Calculated properties

1. polar orthorhombic HfO₂ (space group Pca2₁), F_O-F_O, charge +1, spin 1/2, on the O site with 3 Hf at a mean 2.10 Å and the O site with 3 Hf at a mean 2.10 Å, about C1 symmetry, nucleus: Hf with 7 O at 2.04 to 2.27 Å, 5.8 Å from the atom with the most spin: DD-PBE0 on HSE06 geometries (remark: hardly checked against measurements for such a metal; this charge is never the stable one; the electron may be partly the host's own; the orbital term is left out, and may be large; the isotropic part lacks core polarization) Hf-177 isotropic HFCC 14.4 MHz, dipolar ¹⁷⁷Hf hyperfine coupling constant T (A∥ = a_iso + 2T) 0.42 MHz